Computed values

According to r²SCAN+rVV10, the reaction C2F3O2* + H2O → CF3COOH + OH* at a full inhibitor layer of CF3COOH (bound by CF3COOH → C2O2F3* + ½ H2; 6.1 per nm²) on clean (111) surface of copper (in-plane cell area 1.48 nm²) (remark: this method missed its lab check on layers' densities and losses) has a TS energy relative to separated reactants of -0.18 eV, an energy of the adsorbed products relative to the separated reactants of -0.52 eV, a ΔE, separated reactants → separated products of 0.69 eV and a product desorption energy of 1.20 eV. At the r²SCAN+rVV10 level, the reaction C7H18NSi* + H2O → SiMe3(NEt2) + OH* at a full inhibitor layer of (diethylamino)trimethylsilane (bound by SiMe3(NEt2) → SiC7H18N* + ½ H2; 1.9 per nm²) on clean (0001) surface of ruthenium (in-plane cell area 1.57 nm²) (remark: this method missed its lab check on layers' densities and losses) shows a TS energy relative to separated reactants of 0.52 eV and an energy of the adsorbed products relative to the separated reactants of -0.51 eV. At the rev-vdW-DF2//r²SCAN+rVV10 level, the reaction MoCl5 → MoCl4* + Cl* at a full inhibitor layer of benzenethiol (bound by PhSH → C6H5S* + ½ H2; 2.8 per nm²) on TiN (100), bare (in-plane cell area 1.78 nm²) (remark: not checked against measurements; a lower path may exist; the inhibitors move aside, over an unknown barrier; the top may be a constrained point on the way into the layer) shows a TS energy relative to separated reactants of -0.53 eV and a change in transition-state energy on inhibition, inhibited minus uninhibited, most favourable site on each surface of 4.30 eV. According to optB88-vdW//r²SCAN+rVV10, the reaction HfCp(OMe)3 → Hf(C5H5)(OMe)2* + OMe* (HfCp(OMe)3 = (cyclopentadienyl)trimethoxohafnium) at a full inhibitor layer of butanethiol (bound by BuSH → C4H9S* + ½ H2; 6.1 per nm²), less one molecule per cell, on clean (110) surface of tungsten (in-plane cell area 1.48 nm²) (remark: not checked against measurements; from a constrained structure, not a true saddle; the inhibitors move aside, over an unknown barrier; the reference layer relaxed to a lower form) has a TS energy relative to separated reactants of 3.28 eV, an activation barrier relative to the adsorbed state of 4.24 eV and a change in transition-state energy on inhibition, inhibited minus uninhibited, most favourable site on each surface of 6.10 eV.